Formula  Space group  Method  Result
Hf3O7  P2_1/c  r2SCAN+rVV10  crystal density 10.21 g/cc; energy above the convex hull of competing phases 142 meV/atom; crystal binding energy relative to isolated atoms 7.34 eV per atom
IrP2O5  P321  r2SCAN+rVV10  crystal density 5.23 g/cc; energy above the convex hull of competing phases 167 meV/atom; crystal binding energy relative to isolated atoms 5.34 eV per atom; N(EF) 0.15 per eV per atom